Task: estimate the DD-RSH-CAM result for InAl₂P₃ in Imm2, no. 44 (at 1 GPa).
Answer: calculated band gap 2.26 eV

Task: estimate the SCAN result for Zn₂YSi₂ in P4/mmm, no. 123.
Answer: calculated band gap 0.00 eV

Q: What does r²SCAN give for Sn₂Ge₅C in Cmm2, no. 35 ((100)-plane biaxial strain: +1.6%)?
A: The calculated band gap is 0.00 eV.

Q: What does HSE give for Zn₂CdAl₂ in I4/mmm, no. 139 (constrained to the Zn₂InAl₂ lattice)?
A: The calculated band gap is 0.00 eV.

Task: estimate the vdW-DF3-opt1 result for Au4AgIn in C2/m (+1.6% uniaxial strain along [001], other dimensions held).
Answer: calculated band gap 0.00 eV

Task: estimate the M06-2X result for MgC2 in P42/mnm.
Answer: calculated band gap 6.57 eV

Q: What does GW (G₀W₀@r²SCAN) give for MgZnO₂ in P4/mmm, no. 123 ([110] axis strained by +1%, remaining dimensions unchanged)?
A: The calculated band gap is 3.80 eV.
Measurements on Mg0.5Zn0.5O (alloy) find a band gap of 4.5 eV (film).

Task: estimate the SG4 result for Rb2K2Sr3CaSb4 in Fmm2.
Answer: calculated band gap 1.15 eV

Q: What does HSE give for AuLi₃ in Pm-3m, no. 221?
A: The calculated band gap is 0.00 eV.

Task: estimate the HSE result for Sn₃Si₅ in R3m, no. 160 (constrained to the Ge₃Si₅ lattice).
Answer: calculated band gap 0.00 eV

Task: estimate the GGA-PBEsol result for Sr₃Hf₃Sb₂P₄ in P-1, no. 2.
Answer: calculated band gap 0.00 eV

Task: estimate the HSE result for Na₂LiSb in F-43m, no. 216.
Answer: calculated band gap 1.24 eV

Q: What does LDA give for SnO₂ in C2/m, no. 12?
A: The calculated band gap is 1.33 eV.
As measured, SnO2 (P42/mnm) has a band gap of 3.7 eV (n-type).

Q: What does PBE0 give for CaPtAs₂O₈ in C2/m, no. 12 (+2% biaxial strain parallel to (001), zero out-of-plane strain)?
A: The calculated band gap is 3.89 eV.

Q: What does optB88-vdW give for InS in Pnnm, no. 58 ((100)-plane biaxial strain: -0.5%)?
A: The calculated band gap is 0.82 eV.
In experiments on unstrained InS (β, orthorhombic, Pnnm), the band gap is 2.07 eV (indirect).

Task: estimate the optB88-vdW result for Mo2SnS2Se4 in P3m1.
Answer: calculated band gap 0.00 eV